Calculated properties

formula & space group & case & functional & result & lab value \\
\hline
MgGa$_9$Al$_2$ & P6/mmm & - & r2SCAN & mean Mg Bader volume 7.9 Å^3; mean Ga Bader volume 19.9 Å^3; mean Al Bader volume 13.4 Å^3 & - \\
FeIn$_2$O$_4$ & I4$_1$/amd & - & HSE06 & theoretical electronic band gap 0.94 eV & - \\
Hf6AuAl2 & P-62m & - & r2SCAN & bare conduction-electron plasma energy E$_p$ 3.98 eV; lowest unscreened intraband plasma energy over electric-field directions 1.78 eV; ħω of the lowest plasmon 15.95 eV; solar absorptivity of the opaque material 44 %; VLT (10 nm film) 19 %; hyperbolic window width 0.00 eV & - \\
PtI3 & C2/c & - & r2SCAN+rVV10 & mean Pt Bader volume 19.8 Å^3; mean I Bader volume 37.6 Å^3 & - \\
SrAgTeF & P4/nmm & - & r2SCAN & bulk-to-shear modulus ratio 2.23; v$_l$ 3.63 km s⁻¹; v$_t$ 1.93 km s⁻¹; mean acoustic wave velocity 2.15 km s⁻¹; θ$_D$ 226 K; minimum lattice thermal conductivity 0.52 W/m-K & - \\
BaCaAu & P2$_1$/c & - & r2SCAN & mean Bader charge on barium atoms 1.11 e; mean Bader charge on calcium atoms 1.09 e; mean Bader charge on gold atoms -2.20 e & - \\
TiMnCo$_2$ & P4/mmm & - & r2SCAN & real part of the dielectric constant at a wavelength of 633 nm 23; imaginary permittivity ε″ at 633 nm 26 & - \\
Li$_2$NiP$_2$S$_6$ & P312 & - & r2SCAN shifted to the HSE06 gap & ordinary index n$_o$ at 589 nm (E ⊥ c) 2.57; refractive index n$_c$ at 589 nm 2.22 & - \\
SrLa$_3$Au$_4$ & P4/mmm & - & r2SCAN & mean Sr Bader volume 19.0 Å^3; mean La Bader volume 22.8 Å^3; mean Au Bader volume 32.1 Å^3 & - \\
Cs$_2$KGaI$_4$ & P2/m & - & r2SCAN+rVV10 & m$_h$* (6° from a) 1.7 m0; effective hole mass parallel to b 2.6 m0; effective hole mass along a direction tilted 6° from the normal to the a–b plane 4.9 m0 & - \\
Fr$_2$SnTeSe$_2$ & C2/m & - & r2SCAN+rVV10 & mean Bader charge on francium atoms 0.80 e; mean Bader charge on tin atoms 1.11 e; mean Bader charge on tellurium atoms -0.81 e; mean Bader charge on selenium atoms -0.95 e & - \\
Nb$_5$MnRu$_6$ & Immm & - & r2SCAN & mean Nb Bader volume 13.1 Å^3; mean Mn Bader volume 11.1 Å^3; mean Ru Bader volume 18.2 Å^3 & - \\
Zn (zinc) & P6$_3$/mmc & - & r2SCAN & bulk modulus K 69 GPa & Zn (hexagonal, P63/mmc): bulk modulus 70 GPa \\
Sr$_7$Br$_2$Cl$_{12}$ & P-6 & - & HSE06 & theoretical smallest direct band-gap energy E$_g$,dir 6.06 eV; theoretical E$_{gap}$ with SO coupling 5.93 eV; theoretical minimum direct band gap with spin-orbit coupling 5.93 eV & - \\
YPt$_5$Ge$_2$ & Immm & - & r2SCAN & Y 4d partial density of states at the Fermi level per eV per Y atom 0.47; Pt 5d partial density of states at the Fermi level per eV per Pt atom 0.42; Ge 4s partial density of states at the Fermi level per eV per Ge atom 0.057; Ge 4p partial density of states at the Fermi level per eV per Ge atom 0.34 & - \\
double perovskite Sr$_2$CaReO$_6$ & - & - & r2SCAN & V$_{zz}$(Sr) -4.53 ×10²¹ V/m²; EFG asymmetry parameter η at the Sr site 0.37; absolute value of eQV_zz/h at the strontium nucleus 33.4 MHz; highest ν$_{NQR}$(Sr) 5.50 MHz; V$_{zz}$(Ca) 0.92 ×10²¹ V/m²; EFG asymmetry parameter η at the Ca site 0.58 & - \\
(N$_2$H$_6$)Br$_2$·2H$_2$O & P2$_1$/c & - & r2SCAN+rVV10 & splitting of the top two valence bands 0.00 eV & - \\
VTeSe & P-1 & - & r2SCAN+rVV10 & net magnetization 0.00 μ_B/atom & - \\
Pd$_3$In$_2$ & P6$_3$/mmc & - & r2SCAN & volume per atom 18.6 Å³ per atom & - \\
Na$_2$CeSnSe$_4$ & P2/m & 119Sn Mössbauer parameters & r2SCAN+rVV10 & δ$_{IS}$ (Sn, rel. to CaSnO$_3$ or SnO$_2$) 3.07 mm/s; quadrupolar splitting for Sn 0.09 mm/s; V$_{zz}$(Sn) 0.94 ×10²¹ V/m²; EFG asymmetry parameter η at the Sn site 0.97 & - \\
NaNbO$_3$ (sodium niobate) & R3c & - & r2SCAN & mean Na Bader volume 8.1 Å^3; mean Nb Bader volume 9.1 Å^3; mean O Bader volume 14.2 Å^3 & - \\
P$_2$N$_7$H$_{12}$Br & P-1 & - & r2SCAN+rVV10 & minimum N–H interatomic distance 1.01 Å; minimum P–N interatomic distance 1.59 Å; minimum H–Br interatomic distance 2.38 Å & - \\
MnAu$_2$ & Pnma & - & r2SCAN & minimum Mn–Au interatomic distance 2.78 Å & - \\
LaYCu$_4$Sn$_4$ & P4mm & - & r2SCAN & heat of formation -0.43 eV per atom & - \\
BaPd$_5$Ge$_3$ & Cmcm & - & r2SCAN & imaginary dielectric function ε$_2$ (interband only) at 0.5 eV 59; imaginary dielectric function ε$_2$ (interband only) at 0.75 eV 55; imaginary dielectric function ε$_2$ (interband only) at 1 eV 35; imaginary dielectric function ε$_2$ (interband only) at 1.25 eV 31; imaginary dielectric function ε$_2$ (interband only) at 1.5 eV 24; imaginary dielectric function ε$_2$ (interband only) at 2 eV 16 & - \\
Fe$_3$IrP$_2$ & Pmc2$_1$ & - & r2SCAN & minimum Fe–P interatomic distance 2.14 Å; minimum Ir–P interatomic distance 2.34 Å & - \\
Ba$_2$AgTeO$_6$ & I4/m & - & r2SCAN & mean Ag spin magnetic moment including the spin polarization it induces 1 μ_B & - \\
Ba$_2$LaAlSe$_5$ & Cmc2$_1$ & - & r2SCAN+rVV10 & stiffness matrix element C$_{44}$ 15.7 GPa; stiffness matrix element C$_{55}$ 33.8 GPa; stiffness matrix element C$_{66}$ 23.7 GPa & - \\
La$_3$Ni$_2$Zn & P2$_1$/c & - & r2SCAN & plasma frequency 1.89 eV; rms Fermi velocity ⟨v_F²⟩^(1/2) 2.08 ×10⁵ m/s; ρ$_0$ × λ 30.5 ×10⁻¹⁶ Ω m²; minimum plasma frequency 1.73 eV; maximum plasma energy ħω_p 2.04 eV; ρλ product along the best axis 26.6 ×10⁻¹⁶ Ω m² & - \\
Ta$_6$O$_{13}$(TeO$_3$)$_2$ & P6$_3$/m & - & r2SCAN + SOC & SOC-corrected r2SCAN band gap 3.43 eV & - \\
CuSO$_4$ (copper sulfate) & P2$_1$/m & - & r2SCAN+rVV10 & electron effective mass along the b axis 8.1 m0 & - \\
RuOF & P4$_2$/m & - & r2SCAN & Ru 4d electron count per atom (filled states) 6.3; mean energy of the filled ruthenium 4d states measured from the valence band edge -2.64 eV; O 2p electron count per atom (filled states) 4.7; mean energy of the filled oxygen 2p states measured from the valence band edge -6.00 eV; F 2p electron count per atom (filled states) 5.6; mean energy of the filled fluorine 2p states measured from the valence band edge -7.04 eV & - \\